Calculated properties

Task: estimate the DFT-LDA result for Ti8CoIr (space group P21/m) (+2.25% shear, axes [001] and [100]).
Answer: calculated band gap E_g 0.00 eV

Q: What does GGA-PBEsol give for MgCd2Hg2Se5 (space group I-4m2) (+1.6% biaxial (001) strain at constant perpendicular cell length)?
A: The strain energy E_s is 4.356 meV/atom and the average in-plane normal stress (+ tensile, − compressive) is 1.616 GPa.

Task: estimate the r²SCAN result for Sc4PdNi3 (space group R-3m) ((0001)-plane biaxial strain: -2%).
Answer: a-axis length 4.422 Å, c-axis lattice parameter 22.56 Å, mass density 6.027 g/cm3, mean NN distance 2.706 Å, smallest first-neighbour distance of nickel 2.700 Å and maximum distance from Ni to its first-shell neighbors 3.180 Å

Task: estimate the r²SCAN result for Zn2Sc3AlO8 (space group R-3m) (at the lattice parameters of Zn2Ga3AlO8).
Answer: effective mass of electrons 0.55 m_0